Calculated properties

Calculations on MoMn3B4 [Pm, #6] with r²SCAN+DMFT at 600 K with a fixed double counting yield a change in resistivity ρ on lowering the assumed scattering rate from Γ to Γ/10 of 10 %, a paramagnetic PF (DMFT, 600 K) of 0.2 μW/(cm K²) and an electronic contribution to the thermal conductivity of the paramagnetic phase at 600 K (DMFT) of 12.9 W m-1 K-1.
Calculations on MnFe3Al4 [I4/mmm, #139] (j: 1.0, double counting: fixed, bands: r2scan, kelvin: 600) with r²SCAN+DMFT at 600 K with J = 1 eV and a fixed double counting yield a change in resistivity ρ on lowering the assumed scattering rate from Γ to Γ/10 of 34 %, a paramagnetic PF (DMFT, 600 K) of 0.0 μW/(cm K²) and an electronic contribution to the thermal conductivity of the paramagnetic phase at 600 K (DMFT) of 16.9 W m-1 K-1.
Calculations on Mn3Co4Si [I4/mmm, #139] (double counting: fixed, bands: r2scan, kelvin: 600) with r²SCAN+DMFT at 600 K with a fixed double counting yield a change in resistivity ρ on lowering the assumed scattering rate from Γ to Γ/10 of 5 %, a paramagnetic PF (DMFT, 600 K) of 0.7 μW/(cm K²) and an electronic contribution to the thermal conductivity of the paramagnetic phase at 600 K (DMFT) of 9.2 W m-1 K-1.
With r²SCAN+DMFT at 600 K with a fixed double counting, we obtain for Fe5Pt3 [P4/mmm, #123] (double counting: fixed, bands: r2scan, kelvin: 600) a change in resistivity ρ on lowering the assumed scattering rate from Γ to Γ/10 of 5 %, a paramagnetic PF (DMFT, 600 K) of 0.7 μW/(cm K²) and an electronic contribution to the thermal conductivity of the paramagnetic phase at 600 K (DMFT) of 17.5 W m-1 K-1.
With r²SCAN+DMFT at 600 K with a fixed double counting, we obtain for ZrMnSi2 [Immm, #71] a change in resistivity ρ on lowering the assumed scattering rate from Γ to Γ/10 of 24 %, a paramagnetic PF (DMFT, 600 K) of 0.0 μW/(cm K²) and an electronic contribution to the thermal conductivity of the paramagnetic phase at 600 K (DMFT) of 9.6 W m-1 K-1.
Calculations on W2MoMn3B4 [Amm2] (j: 1.0, double counting: fixed, bands: r2scan, kelvin: 600) with r²SCAN+DMFT at 600 K with J = 1 eV and a fixed double counting yield a change in resistivity ρ on lowering the assumed scattering rate from Γ to Γ/10 of 3 %, a paramagnetic PF (DMFT, 600 K) of 0.4 μW/(cm K²) and an electronic contribution to the thermal conductivity of the paramagnetic phase at 600 K (DMFT) of 9.9 W m-1 K-1.
Calculations on Fe3Co4Ge [P4/mmm, #123] with r²SCAN+DMFT at 600 K with a fixed double counting yield a change in resistivity ρ on lowering the assumed scattering rate from Γ to Γ/10 of 6 %, a paramagnetic PF (DMFT, 600 K) of 1.7 μW/(cm K²) and an electronic contribution to the thermal conductivity of the paramagnetic phase at 600 K (DMFT) of 11.6 W m-1 K-1.
With r²SCAN+DMFT at 600 K with a fixed double counting, we obtain for Fe6Co [R-3m, #166] a change in resistivity ρ on lowering the assumed scattering rate from Γ to Γ/10 of 12 %, a paramagnetic PF (DMFT, 600 K) of 0.0 μW/(cm K²) and an electronic contribution to the thermal conductivity of the paramagnetic phase at 600 K (DMFT) of 21.3 W m-1 K-1.
Calculations on CaRhO3 [Cmcm, #63] with r²SCAN+DMFT at 600 K yield a change in resistivity ρ on lowering the assumed scattering rate from Γ to Γ/10 of 48 %.
With r²SCAN+DMFT at 600 K with a fixed double counting, we obtain for Ni2MnGa [I4/mmm, #139] a change in resistivity ρ on lowering the assumed scattering rate from Γ to Γ/10 of 27 %, a paramagnetic PF (DMFT, 600 K) of 0.0 μW/(cm K²) and an electronic contribution to the thermal conductivity of the paramagnetic phase at 600 K (DMFT) of 13.2 W m-1 K-1.
With r²SCAN+DMFT at 600 K with a fixed double counting, we obtain for full-Heusler Pd2MnGe a change in resistivity ρ on lowering the assumed scattering rate from Γ to Γ/10 of 27 %, a paramagnetic PF (DMFT, 600 K) of 7.2 μW/(cm K²) and an electronic contribution to the thermal conductivity of the paramagnetic phase at 600 K (DMFT) of 19.8 W m-1 K-1.
With r²SCAN+DMFT at 600 K with a fixed double counting, we obtain for Ho2Co12Si7 [P-6, #174] a change in resistivity ρ on lowering the assumed scattering rate from Γ to Γ/10 of 64 %.
With r²SCAN+DMFT at 600 K with a fixed double counting, we obtain for Mn3Ga2Al [Cmmm, #65] a change in resistivity ρ on lowering the assumed scattering rate from Γ to Γ/10 of 3 %, a paramagnetic PF (DMFT, 600 K) of 0.0 μW/(cm K²) and an electronic contribution to the thermal conductivity of the paramagnetic phase at 600 K (DMFT) of 8.0 W m-1 K-1.
Calculations on Nb6Co16Ge7 [Fm-3m, #225] with r²SCAN+DMFT at 600 K with a fixed double counting yield a change in resistivity ρ on lowering the assumed scattering rate from Γ to Γ/10 of 51 %.
With r²SCAN+DMFT at 600 K with U = 0.5 eV, J = 0.1 eV and a fixed double counting, we obtain for Fe3Co5 [Cmmm] (u: 0.5, j: 0.1, double counting: fixed, bands: r2scan, kelvin: 600) a change in resistivity ρ on lowering the assumed scattering rate from Γ to Γ/10 of 82 %.
With r²SCAN+DMFT at 600 K with a fixed double counting, we obtain for TbMoFe11 [Imm2, #44] a change in resistivity ρ on lowering the assumed scattering rate from Γ to Γ/10 of 7 % and an electronic contribution to the thermal conductivity of the paramagnetic phase at 600 K (DMFT) of 15.3 W m-1 K-1.
With r²SCAN+DMFT at 600 K with U = 10 eV, J = 1.2 eV and a fixed double counting, we obtain for ThHf2Co9 [R-3m, #166] (u: 10.0, j: 1.2, double counting: fixed, bands: r2scan, kelvin: 600) a change in resistivity ρ on lowering the assumed scattering rate from Γ to Γ/10 of 34 % and an electronic contribution to the thermal conductivity of the paramagnetic phase at 600 K (DMFT) of 16.3 W m-1 K-1.
Calculations on Fe5Ir4 [I4/mmm, #139] with r²SCAN+DMFT at 600 K with a fixed double counting yield a change in resistivity ρ on lowering the assumed scattering rate from Γ to Γ/10 of 24 % and an electronic contribution to the thermal conductivity of the paramagnetic phase at 600 K (DMFT) of 37.2 W m-1 K-1.
With r²SCAN+DMFT at 600 K with a fixed double counting, we obtain for Mn2Ga5 [P4/mbm, #127] a change in resistivity ρ on lowering the assumed scattering rate from Γ to Γ/10 of 2 %, a paramagnetic PF (DMFT, 600 K) of 0.1 μW/(cm K²) and an electronic thermal conductivity at 600 K from DMFT of 9 W m-1 K-1.
With r²SCAN+DMFT at 600 K with a fixed double counting, we obtain for Y2FeCo2 [Cmce, #64] (double counting: fixed, bands: r2scan, kelvin: 600) a change in resistivity ρ on lowering the assumed scattering rate from Γ to Γ/10 of 24 % and an electronic thermal conductivity at 600 K from DMFT of 11.78 W m-1 K-1.
With r²SCAN+DMFT at 600 K with a fixed double counting, we obtain for FeCoP [Pnma] a change in resistivity ρ on lowering the assumed scattering rate from Γ to Γ/10 of 6 % and an electronic contribution to the thermal conductivity of the paramagnetic phase at 600 K (DMFT) of 6.8 W m-1 K-1.
With r²SCAN+DMFT at 600 K with J = 0.6 eV and a fixed double counting, we obtain for MnFe2Co3 [P4/mmm] (j: 0.6, double counting: fixed, bands: r2scan, kelvin: 600) a change in resistivity ρ on lowering the assumed scattering rate from Γ to Γ/10 of 12 %, a paramagnetic PF (DMFT, 600 K) of 0.7 μW/(cm K²) and an electronic contribution to the thermal conductivity of the paramagnetic phase at 600 K (DMFT) of 22.8 W m-1 K-1.
With r²SCAN+DMFT at 600 K with a fixed double counting, we obtain for VMnCoGa [P-43m, #215] a change in resistivity ρ on lowering the assumed scattering rate from Γ to Γ/10 of 75 %.
With r²SCAN+DMFT at 600 K with a fixed double counting, we obtain for Mn2FeAl3 [C2/m, #12] (double counting: fixed, bands: r2scan, kelvin: 600) a change in resistivity ρ on lowering the assumed scattering rate from Γ to Γ/10 of 8 %, a paramagnetic PF (DMFT, 600 K) of 0.0 μW/(cm K²) and an electronic contribution to the thermal conductivity of the paramagnetic phase at 600 K (DMFT) of 10.4 W m-1 K-1.